First-principles data

- perovskite CdTiO3, stress-free, space group Pna21, pseudocubic axes a ≤ b ≤ c: r²SCAN+rVV10 (remark: not checked against measurements; the cell is polar, so this may be a frozen ferroelectric's response) ionic polarisation using formal charges 12.7 μC/cm2